DFT results

normal spinel magnesium aluminate, Al-site Zn by hybrid DFT (HSE06) (remark: a lower state may be missing; not checked against measurements) -> ZPL position for electron capture by a center of charge 0 5.78 eV, Franck–Condon relaxation energy on electron trapping by the 0 charge state 0.89 eV, mean phonon energy of the q → q − 1 electron-capture transition with q = 0 79 meV, S (Huang–Rhys, lower bound) for e⁻ capture at q = 0 11.3, classical barrier for nonradiative electron capture in the 0 charge state 6.70 eV, E<sub>em</sub> (radiative e⁻ capture, initial charge 0) 4.89 eV
cubic MgZn<sub>7</sub>Se<sub>8</sub> [F-43m, No. 216], Zn-site Bi, an ordered alloy, on the 4b site with 4 Se neighbours at a mean 2.47 Å by DD-RSH-CAM (remark: a lower state may be missing) -> zero-phonon line for hole capture in charge state 0 2.45 eV, reorganization energy for hole capture by the q = 0 defect 0.66 eV, mean phonon energy of the q → q + 1 hole-capture transition with q = 0 15 meV, lower bound on the electron–phonon coupling strength (Huang–Rhys S) for hole capture at defect charge 0 44.8, crossing-point barrier for nonradiative multiphonon hole capture by the center in charge state 0 1.22 eV, PL band maximum ħω_max for radiative capture of a VBM hole in charge state 0 1.79 eV
orthorhombic MgZnO<sub>2</sub> [Pmc2<sub>1</sub>, No. 26], Mg-site Co, an ordered alloy by hybrid DFT (HSE06) (remark: this method missed its lab check on levels) -> ZPL position for electron capture by a center of charge +1 2.24 eV, Franck–Condon relaxation energy on electron trapping by the +1 charge state 1.00 eV, mean phonon energy of the q → q − 1 electron-capture transition with q = +1 74 meV, S (Huang–Rhys, lower bound) for e⁻ capture at q = +1 13.5, classical barrier for nonradiative electron capture in the +1 charge state 0.38 eV, E<sub>em</sub> (radiative e⁻ capture, initial charge +1) 1.23 eV
α-quartz GeO2 [P3121], Be on Ge's site by DD-RSH-CAM -> ZPL position for electron capture by a center of charge 0 4.35 eV, Franck–Condon relaxation energy on electron trapping by the 0 charge state 1.52 eV, mean phonon energy of the q → q − 1 electron-capture transition with q = 0 71 meV, S (Huang–Rhys, lower bound) for e⁻ capture at q = 0 21.5, classical barrier for nonradiative electron capture in the 0 charge state 1.31 eV, E<sub>em</sub> (radiative e⁻ capture, initial charge 0) 2.83 eV
triclinic Ge<sub>4</sub>Se<sub>3</sub>S [P-1, No. 2], Se-site H, an ordered alloy, on the 2i site with 3 Ge neighbours at a mean 2.57 Å by r2SCAN+rVV10 with HSE06 band edges (remark: this method missed its lab check on levels) -> zero-phonon line for hole capture in charge state 0 0.75 eV
cubic InAl<sub>3</sub>As<sub>4</sub> [P-43m, No. 215], Al-site Ru, an ordered alloy by r2SCAN with HSE06 band edges -> ZPL position for electron capture by a center of charge +1 1.32 eV, Franck–Condon relaxation energy on electron trapping by the +1 charge state 0.16 eV, mean phonon energy of the q → q − 1 electron-capture transition with q = +1 28 meV, S (Huang–Rhys, lower bound) for e⁻ capture at q = +1 5.8, classical barrier for nonradiative electron capture in the +1 charge state 2.04 eV, full width at half maximum of the emission band at 300 K for electron capture at charge +1 0.23 eV
HfZrO4 [Cmmm], Rh on Zr's site by DD-RSH-CAM -> ZPL position for electron capture by a center of charge 0 4.33 eV, Franck–Condon relaxation energy on electron trapping by the 0 charge state 0.96 eV, mean phonon energy of the q → q − 1 electron-capture transition with q = 0 82 meV, S (Huang–Rhys, lower bound) for e⁻ capture at q = 0 11.8, classical barrier for nonradiative electron capture in the 0 charge state 2.96 eV, E<sub>em</sub> (radiative e⁻ capture, initial charge 0) 3.37 eV
monoclinic zirconia [P2<sub>1</sub>/c, No. 14], Ti interstitial defect by DD-RSH-CAM (remark: a lower state may be missing; this method missed its lab check on levels) -> ZPL position for electron capture by a center of charge +4 3.18 eV, Franck–Condon relaxation energy on electron trapping by the +4 charge state 1.23 eV, mean phonon energy of the q → q − 1 electron-capture transition with q = +4 74 meV, S (Huang–Rhys, lower bound) for e⁻ capture at q = +4 16.6, classical barrier for nonradiative electron capture in the +4 charge state 0.77 eV, E<sub>em</sub> (radiative e⁻ capture, initial charge +4) 1.95 eV
tetragonal HfSiO<sub>4</sub> (hafnium silicate) [I4<sub>1</sub>/amd, No. 141], Ni interstitial defect by r2SCAN with HSE06 band edges (remark: a lower state may be missing) -> ZPL position for electron capture by a center of charge +2 3.88 eV, Franck–Condon relaxation energy on electron trapping by the +2 charge state 1.51 eV, mean phonon energy of the q → q − 1 electron-capture transition with q = +2 60 meV, S (Huang–Rhys, lower bound) for e⁻ capture at q = +2 25.1, classical barrier for nonradiative electron capture in the +2 charge state 0.93 eV, full width at half maximum of the emission band at 300 K for electron capture at charge +2 0.78 eV
wurtzite BeO [P63mc], interstitial Pd by DD-RSH-CAM (remark: a lower state may be missing; this method missed its lab check on levels) -> ZPL position for electron capture by a center of charge +1 6.08 eV, Franck–Condon relaxation energy on electron trapping by the +1 charge state 1.55 eV, mean phonon energy of the q → q − 1 electron-capture transition with q = +1 91 meV, classical barrier for nonradiative electron capture in the +1 charge state 3.29 eV, E<sub>em</sub> (radiative e⁻ capture, initial charge +1) 4.52 eV, full width at half maximum of the emission band at 300 K for electron capture at charge +1 0.91 eV
luzonite Ga<sub>3</sub>AlAs<sub>4</sub>, Al-site Sb, an ordered alloy by r2SCAN with HSE06 band edges -> ZPL position for electron capture by a center of charge +2 0.87 eV, Franck–Condon relaxation energy on electron trapping by the +2 charge state 0.18 eV, mean phonon energy of the q → q − 1 electron-capture transition with q = +2 24 meV, S (Huang–Rhys, lower bound) for e⁻ capture at q = +2 7.4, classical barrier for nonradiative electron capture in the +2 charge state 0.66 eV, full width at half maximum of the emission band at 300 K for electron capture at charge +2 0.24 eV
tetragonal MgZnSe<sub>2</sub> [P-4m2, No. 115], B interstitial defect, an ordered alloy by r2SCAN+rVV10 with HSE06 band edges (remark: a lower state may be missing) -> zero-phonon line for hole capture in charge state 0 2.07 eV, reorganization energy for hole capture by the q = 0 defect 0.97 eV, emission bandwidth at 300 K for hole capture by a center of charge 0 0.55 eV
GaAlSb2 [P-4m2], Zr on Ga's site, an ordered alloy by r2SCAN+rVV10 with HSE06 band edges (remark: this method missed its lab check on levels) -> zero-phonon line for hole capture in charge state 0 0.66 eV, reorganization energy for hole capture by the q = 0 defect 0.06 eV, emission bandwidth at 300 K for hole capture by a center of charge 0 0.14 eV
anosovite-type tantalum(V) nitride, Ta-site Cd, on the 8f site with 6 N neighbours at a mean 2.09 Å by DD-RSH-CAM -> zero-phonon line for hole capture in charge state 0 1.25 eV, reorganization energy for hole capture by the q = 0 defect 0.87 eV, mean phonon energy of the q → q + 1 hole-capture transition with q = 0 97 meV, crossing-point barrier for nonradiative multiphonon hole capture by the center in charge state 0 0.04 eV
Si2CN4 [Aea2], Cu on Si's site by hybrid DFT (HSE06) (remark: this method missed its lab check on levels) -> ZPL position for electron capture by a center of charge -1 3.71 eV, Franck–Condon relaxation energy on electron trapping by the -1 charge state 0.74 eV, mean phonon energy of the q → q − 1 electron-capture transition with q = -1 113 meV, classical barrier for nonradiative electron capture in the -1 charge state 2.96 eV, E<sub>em</sub> (radiative e⁻ capture, initial charge -1) 2.97 eV, full width at half maximum of the emission band at 300 K for electron capture at charge -1 0.69 eV
C-type yttrium oxide, Co interstitial defect by hybrid DFT (HSE06) (remark: a lower state may be missing; this method missed its lab check on levels) -> ZPL position for electron capture by a center of charge +2 2.86 eV, Franck–Condon relaxation energy on electron trapping by the +2 charge state 1.62 eV, E<sub>em</sub> (radiative e⁻ capture, initial charge +2) 1.24 eV, full width at half maximum of the emission band at 300 K for electron capture at charge +2 0.77 eV
tetragonal Al<sub>2</sub>SbAs [P-4m2, No. 115], Al-site Hf, an ordered alloy by hybrid DFT (HSE06) (remark: this method missed its lab check on levels) -> zero-phonon line for hole capture in charge state 0 1.16 eV, reorganization energy for hole capture by the q = 0 defect 0.16 eV, mean phonon energy of the q → q + 1 hole-capture transition with q = 0 26 meV, lower bound on the electron–phonon coupling strength (Huang–Rhys S) for hole capture at defect charge 0 5.9, crossing-point barrier for nonradiative multiphonon hole capture by the center in charge state 0 1.60 eV, PL band maximum ħω_max for radiative capture of a VBM hole in charge state 0 1.00 eV
ZnSe (zinc selenide), Ar interstitial defect by r2SCAN with HSE06 band edges (remark: the carriers may be the host's own; a lower state may be missing) -> ZPL position for electron capture by a center of charge +2 1.59 eV, Franck–Condon relaxation energy on electron trapping by the +2 charge state 1.18 eV, classical barrier for nonradiative electron capture in the +2 charge state 0.04 eV
cubic Zn<sub>4</sub>SeS<sub>3</sub> [P-43m, No. 215], Al interstitial defect, an ordered alloy by r2SCAN with HSE06 band edges (remark: a lower state may be missing; the guest may have taken a host atom's site) -> zero-phonon line for hole capture in charge state +1 1.67 eV, reorganization energy for hole capture by the q = +1 defect 0.56 eV, mean phonon energy of the q → q + 1 hole-capture transition with q = +1 37 meV, lower bound on the electron–phonon coupling strength (Huang–Rhys S) for hole capture at defect charge +1 15.0, crossing-point barrier for nonradiative multiphonon hole capture by the center in charge state +1 0.55 eV, emission bandwidth at 300 K for hole capture by a center of charge +1 0.43 eV
GaAl7N8 [Cm], vanadium (V, which isn't a vacancy) on Al's site, an ordered alloy, on the 4b site with 4 N neighbours at a mean 1.89 Å by DD-RSH-CAM (remark: this method missed its lab check on levels) -> ZPL position for electron capture by a center of charge +1 3.67 eV, Franck–Condon relaxation energy on electron trapping by the +1 charge state 0.89 eV, mean phonon energy of the q → q − 1 electron-capture transition with q = +1 96 meV, S (Huang–Rhys, lower bound) for e⁻ capture at q = +1 9.3, classical barrier for nonradiative electron capture in the +1 charge state 2.16 eV, E<sub>em</sub> (radiative e⁻ capture, initial charge +1) 2.78 eV
rhombohedral ZnInGaO<sub>4</sub> (indium gallium zinc oxide) [R3m, No. 160], Ga-site Na by DD-RSH-CAM -> ZPL position for electron capture by a center of charge 0 2.68 eV, Franck–Condon relaxation energy on electron trapping by the 0 charge state 1.15 eV, mean phonon energy of the q → q − 1 electron-capture transition with q = 0 49 meV, S (Huang–Rhys, lower bound) for e⁻ capture at q = 0 23.7, classical barrier for nonradiative electron capture in the 0 charge state 0.51 eV, E<sub>em</sub> (radiative e⁻ capture, initial charge 0) 1.53 eV
cubic InAl<sub>3</sub>P<sub>4</sub> [P-43m, No. 215], In-site K, an ordered alloy by DD-RSH-CAM -> ZPL position for electron capture by a center of charge 0 1.44 eV, Franck–Condon relaxation energy on electron trapping by the 0 charge state 0.24 eV, mean phonon energy of the q → q − 1 electron-capture transition with q = 0 26 meV, S (Huang–Rhys, lower bound) for e⁻ capture at q = 0 9.0, classical barrier for nonradiative electron capture in the 0 charge state 1.52 eV, E<sub>em</sub> (radiative e⁻ capture, initial charge 0) 1.21 eV
monoclinic ScAl<sub>7</sub>N<sub>8</sub> [Cm, No. 8], Al-site vanadium, an ordered alloy, on the 2a site with 4 N neighbours at a mean 1.91 Å by DD-RSH-CAM (remark: this method missed its lab check on levels) -> ZPL position for electron capture by a center of charge +1 3.55 eV, Franck–Condon relaxation energy on electron trapping by the +1 charge state 0.92 eV, mean phonon energy of the q → q − 1 electron-capture transition with q = +1 94 meV, S (Huang–Rhys, lower bound) for e⁻ capture at q = +1 9.8, classical barrier for nonradiative electron capture in the +1 charge state 1.86 eV, E<sub>em</sub> (radiative e⁻ capture, initial charge +1) 2.62 eV
ZrSiO4 [I41/amd], Ta on Si's site by hybrid DFT (HSE06) (remark: this method missed its lab check on levels) -> zero-phonon line for hole capture in charge state 0 5.21 eV, reorganization energy for hole capture by the q = 0 defect 1.21 eV, mean phonon energy of the q → q + 1 hole-capture transition with q = 0 70 meV, lower bound on the electron–phonon coupling strength (Huang–Rhys S) for hole capture at defect charge 0 17.2, crossing-point barrier for nonradiative multiphonon hole capture by the center in charge state 0 3.30 eV, PL band maximum ħω_max for radiative capture of a VBM hole in charge state 0 4.00 eV